DFT results

According to PBE+D3(BJ), K$_2$Ag$_2$SiGeO$_6$ in C2, No. 5 (remark: doubtful: it includes the strain energy of another functional's geometry) has an energy of mixing ΔE$_{mix}$ (reference states: KAgSiO$_3$ and KAgGeO$_3$, both in space group C2/c) of 3.528 meV per atom.